HSE06 run on Nb₄InTe₄Se₄ (space group F4̄3m, #216), Va_Nb⁰ center, 52-atom simulation cell, with respect to the elemental phases (remark: doubtful: it includes the strain energy of another functional's geometry) finished: formation energy = 2.56 eV
MS-B86bl run on PbFCl-type zirconium oxide sulfide, Va_Zr⁰ center, 24-atom simulation cell, with respect to the elemental phases (remark: doubtful: it includes the strain energy of another functional's geometry) finished: formation energy = 10.67 eV
MACE-MPA-0 (machine-learned potential) run on intermetallic Mg₂Pd₄In₃ (space group P3̄m1, #164), Mg_Pd⁰ center (8-fold site), 36-atom simulation cell, with respect to the elemental phases finished: formation energy = 1.13 eV
PBEsol run on ordered Sn₀.₄Ge₀.₆ (space group C2/m, #12), Liᵢ⁰ center, supercell of 30 atoms, under germanium-rich conditions finished: formation energy = -0.12 eV
HSE06 run on MgHfAl2 (space group P4/mmm), neutral Mg-on-Hf antisite, 32-atom cell, from the pure elements (remark: doubtful: it includes the strain energy of another functional's geometry) finished: formation energy = 1.48 eV
MACE-MPA-0 (machine-learned potential) run on Y₆In₂O (yttrium indium oxide) (space group Fm3̄m, #225), Va_Y⁰ center, 36-atom simulation cell, with respect to the elemental phases finished: formation energy = 1.08 eV
TM run on intermetallic PtPd₂In (space group P4/mmm, #123), In_Pt⁰ center, 32-atom simulation cell, with respect to the elemental phases (remark: doubtful: it includes the strain energy of another functional's geometry) finished: formation energy = -0.96 eV
r2SCAN+D3(BJ) run on Y₆RuI₁₀ (yttrium ruthenium iodide) (space group P1̄, #2), Ru_I⁰ center (site 2 of 5), 34-atom simulation cell, with respect to the elemental phases finished: formation energy = 4.92 eV
PBEsol run on Y2PdAu3Ga4 (space group P-4m2), neutral Au vacancy (4-fold site), 30-atom cell, from the pure elements finished: formation energy = 0.82 eV
r2SCAN+SOC run on intermetallic La₈IrPt₅ (space group I4̄, #82), Ir_Pt⁰ center (site 2 of 2), 28-atom simulation cell, with respect to the elemental phases (remark: doubtful: it includes the strain energy of another functional's geometry) finished: formation energy = 0.76 eV
PBEsol run on Ca₂Cu₄GeAs₃ (space group P4̄m2, #115), As_Cu⁰ center (site 1 of 3), 30-atom simulation cell, with respect to the elemental phases finished: formation energy = 1.91 eV
HSE06 run on intermetallic MoPt₂ (space group Cmcm, #63), Va_Pt⁰ center, supercell of 36 atoms, under platinum-rich conditions (remark: doubtful: it includes the strain energy of another functional's geometry) finished: formation energy = 2.68 eV
PBEsol run on ordered Mg₀.₅Zn₀.₅La (space group Fm3̄m, #225), Mg_La⁰ center, 32-atom simulation cell, with respect to the elemental phases finished: formation energy = 0.57 eV
HSE06 run on intermetallic MgIn₂Ga₉ (space group P4/mmm, #123), Va_In⁰ center, 24-atom simulation cell, with respect to the elemental phases (remark: doubtful: it includes the strain energy of another functional's geometry) finished: formation energy = 0.08 eV
r2SCAN+SOC run on HfPd5In4 (space group P4/mmm), neutral Hf-on-Pd antisite (site 2 of 3), 40-atom cell, from the pure elements (remark: doubtful: it includes the strain energy of another functional's geometry) finished: formation energy = 1.51 eV
r2SCAN run on GaAl₄P₂Sb₃ (space group Imm2, #44), Ga_Al⁰ center (next to 1 P and 3 Sb), 30-atom simulation cell, with respect to the elemental phases finished: formation energy = 0.17 eV
PBEsol run on glaserite-type Rb₃LuP₂O₈, Va_Rb⁰ center (7-fold site), 42-atom simulation cell, with respect to the elemental phases finished: formation energy = 4.14 eV
r2SCAN+D3(BJ) run on Sc₃PtC (scandium platinum carbide) (space group Imma, #74), Va_Sc⁰ center (15-fold site), 30-atom simulation cell, with respect to the elemental phases finished: formation energy = 3.64 eV
PET-OMAD-S (machine-learned potential) run on Ba3Zn4Si4 (space group Immm), neutral Zn vacancy (3-fold site), 33-atom cell, from the pure elements finished: formation energy = 1.22 eV
r2SCAN run on ordered InP₀.₃₇₅As₀.₆₂₅ (space group R3m, #160), Va_As⁰ center (site 5 of 5), 48-atom simulation cell, with respect to the elemental phases (remark: doubtful) finished: formation energy = 2.74 eV
LDA run on Pb₆SSe₂Te₃ (space group P1, #1), Fᵢ⁰ center, 24-atom simulation cell, with respect to the elemental phases (remark: doubtful: it includes the strain energy of another functional's geometry) finished: formation energy = -2.34 eV
r2SCAN run on Ta₂WCN₂ (space group P1, #1), Va_Ta⁰ center (6-fold site), 36-atom simulation cell, with respect to the elemental phases finished: formation energy = 4.49 eV
r2SCAN+D3(BJ) run on Ca₂LaSe₃ (calcium lanthanum selenide) (space group P3̄m1, #164), Bᵢ⁰ center, 24-atom simulation cell, with respect to the elemental phases (remark: doubtful: it includes the strain energy of another functional's geometry) finished: formation energy = 2.90 eV
PBEsol run on Ga₆P₄AsSb (space group Pm, #6), P_Ga⁰ center (site 1 of 6), 24-atom simulation cell, with respect to the elemental phases (remark: doubtful) finished: formation energy = 2.25 eV
HSE06 run on HfVS₂Se₂, Va_Hf⁰ center in a sheet, 36-atom simulation cell, with respect to the elemental phases (remark: doubtful: it includes the strain energy of another functional's geometry) finished: formation energy = 8.16 eV
SevenNet-l3i5 (machine-learned potential) run on Bi₂Sb₂Se₃Te₃, Sb_Te⁰ center (6-fold site) in a sheet, 20-atom simulation cell, with respect to the elemental phases finished: formation energy = 0.89 eV
r2SCAN run on intermetallic RhCo₂Ni₉ (space group P4/mmm, #123), Co_Rh⁰ center, 48-atom simulation cell, with respect to the elemental phases finished: formation energy = -0.01 eV
r2SCAN run on intermetallic PdAuAg₆ (space group P6̄m2, #187), Va_Ag⁰ center (site 2 of 2), 24-atom simulation cell, with respect to the elemental phases finished: formation energy = 0.97 eV
PBEsol run on TaPd9Zn2 (space group P4/mmm), neutral Zn vacancy, 48-atom cell, from the pure elements finished: formation energy = 2.83 eV
MACE-MPA-0 (machine-learned potential) run on Sc₁₀In₃Te₃ (scandium indium telluride) (space group P6̄2m, #189), Va_Sc⁰ center (next to 3 In, 10 Sc and 2 Te), 32-atom simulation cell, with respect to the elemental phases finished: formation energy = 1.88 eV
PBEsol run on RbPbSbCl₆ (space group P312, #149), Oᵢ⁰ center, 27-atom simulation cell, with respect to the elemental phases finished: formation energy = 0.31 eV
r2SCAN+D4 run on Cu₂TeBr₆ (space group R3̄, #148), Te_Cu⁰ center, 36-atom simulation cell, with respect to the elemental phases finished: formation energy = 2.31 eV